- FeAl3Si2 (Pbcn), Zn substituting for Si, 1 in 8: r2SCAN cell length a 6.071 angstrom, lattice constant b 6.069 angstrom, c lattice constant 9.340 angstrom, average distance from the dopant site to its 9 nearest neighbors 2.629 angstrom, relative change in volume per atom 0.819 %
- Mg₃Hf₂ (R-3m): r2SCAN density of states within about 0.2 eV of the Fermi energy 0.466 states/eV per atom
- In₄GaAs₅(11-20) slab (R3m), 6.4 Å thick: PBEsol surface energy 0.58 J/m²
- SnGe₁₀Si (P3m1), neutral germanium antisite on the tin site, 48-atom simulation cell: r2SCAN average nearest-neighbor outward relaxation at the defect site -0.123 angstrom, greatest distance moved by any host atom 0.151 angstrom
- Ni2SnSb (P-6m2), (11-20) surface, 3.9 Å film: HSE12s (remark: doubtful) density of states within about 0.2 eV of the Fermi energy 0.319 states/eV per atom
- TaNb3W4 (Pmmm): optB86b-vdW density of states within about 0.4 eV of the Fermi energy 0.729 states/eV per atom
- LaZrNi₈B₂ (P6/mmm), neutral lanthanum antisite on the nickel site (6-fold site), 36-atom supercell, referenced to the pure elements: PBEsol E_f 1.41 eV
- AlBiO₄(100) slab (Cmmm), 6.5 Å thick: PBEsol surface energy 1.28 J/m²
- Ni₂AgSn (Ama2): HSE06 computed band gap 0.00 eV
- ScAl₂ (Cmmm), neutral native aluminum interstitial, 72-atom simulation cell: r2SCAN density of states within about 0.4 eV of the Fermi energy 0.377 states/eV per atom
- B-vanadium(V) oxide, chlorine-for-oxygen substitution (site 1 of 3), Cl doping level: 10%: WC net spin magnetization integrated over the cell 1 Bohr magnetons, maximum local spin moment 0.498 Bohr magnetons
- Al₄GaP₃As₂(010) slab (Cm), 3.9 Å thick: r2SCAN computed direct band gap 2.489 eV
- LaRhNiAl₂(100) slab (P4/nmm), 8.5 Å thick: PBEsol surface energy 1.56 J/m²
- In₅N₂As₃ (Imm2): HSE06 density of states within about 0.4 eV of the Fermi energy 0.025 states/eV per atom
- strontium zinc oxide (SrZnO₂) (R-3m): r2SCAN electron effective mass m* 0.54 m0
- Ti₃PtSi₄ (Pm), neutral missing platinum atom, 32-atom simulation cell: vdW-DF density of states within about 0.4 eV of the Fermi energy 0.601 states/eV per atom
- MoIr₂(101) slab (I4₁/amd), 7.6 Å thick: r²SCAN+SOC (remark: doubtful: it includes the strain energy of another functional's geometry) surface energy 3.41 J/m²
- FrK₂As (Fm-3m): PBEsol lowest Γ-point phonon frequency excluding acoustic modes (imaginary reported as negative) 46.62 cm-1
- chalcopyrite copper gallium selenide, tellurium-for-gallium substitution, 1 of 8 replaced: HSE06 (remark: doubtful: it includes the strain energy of another functional's geometry) substitution energy E_sub 3.75 eV
- LiVSi₂O₆ (C2/c): PBEsol density of states within about 0.4 eV of the Fermi energy 0.287 states/eV per atom, degree of spin polarisation around EF 99.99 %, maximum local spin moment 1.551 Bohr magnetons
- Rh4NiSi2 (R-3m), (10-11) surface, 10.3 Å film: r2SCAN work function 4.39 eV
- WSi5C5N (P1), far pair: PBEsol density of states within about 0.4 eV of the Fermi energy 0.444 states/eV per atom
- HfTiNiSi₂ (I-4m2): PET-OMat-S+D3(BJ) (machine-learned potential) formation energy -0.63 eV/atom
- LaTl2BiSe4 (P2/m), neutral Bi vacancy, 32-atom cell, from the pure elements: r2SCAN E_f 3.09 eV
- RhNi₂Al₃ (P4/mmm), lithium-for-nickel substitution, 1 of 8 replaced: HSE06 substitution energy E_sub 1.00 eV
- Ba₂PtInO₆ (Fm-3m), carbon-for-oxygen substitution, 1 of 24 replaced: PBEsol density of states within about 0.4 eV of the Fermi energy 0.467 states/eV per atom
- Cd3HgZnS5 (R3m), (11-20) surface, 8.1 Å film: PBEsol+D3 (remark: doubtful: it includes the strain energy of another functional's geometry) surface energy 0.61 J/m²
- Nb₄TaAlMo₂ (P4/mmm): LDA computed band gap 0.00 eV
- Ca₅In₂ (C2/c), neutral missing indium atom, 28-atom simulation cell: HISS density of states within about 0.4 eV of the Fermi energy 0.410 states/eV per atom
- Pd₇InGe₂(100) slab (I4/mmm), 6.0 Å thick: HSE06 (remark: doubtful: it includes the strain energy of another functional's geometry) surface energy 1.23 J/m²
- HfSe₅ (Cmcm): r²SCAN+D3(BJ) cell length a 3.675 angstrom, lattice constant b 13.71 angstrom, c lattice constant 12.31 angstrom, mass density 6.141 g cm⁻³, mean NN distance 2.536 angstrom, average layer spacing d_avg 6.853 angstrom
- Ag₅SnSe₆(010) slab (C2/m), 17.3 Å thick: r2SCAN mean NN distance 2.679 angstrom, extent of the slab's atomic coordinates along the surface normal 15.36 angstrom, separation of the closest pair of atoms 2.643 angstrom